Simulation summary

r²SCAN gives the (10-11) surface of La2RhGe3 [P6/mmm] a work function of 3.07 eV. r²SCAN gives a (110) slab of OsNbTa$_{2}$ [Fm$\bar{3}$m, cubic] a work function of 4.55 eV. r²SCAN predicts that a (110) slab of WTiN$_{2}$ [P4/mmm, tetragonal] has a work function of 3.27 eV. r²SCAN gives a (0001) slab of GaNb$_{4}$C$_{2}$ [P6$_{3}$/mmc, hexagonal] a work function of 4.65 eV. r²SCAN predicts that a (0001) slab of AlThSi$_{2}$ [P$\bar{3}$m1, trigonal] has a work function of 4.16 eV. r²SCAN gives a (112) slab of PdRhLaGe$_{2}$ [P4/nmm, tetragonal] a work function of 3.85 eV. r²SCAN predicts that a (001) slab of V$_{2}$Ba$_{3}$O$_{7}$ [I4/mmm, tetragonal] has a work function of 1.24 eV. r²SCAN predicts that a (20$\bar{1}$) slab of RhSm$_{2}$Ge$_{2}$ [C2/m, monoclinic] has a work function of 2.75 eV.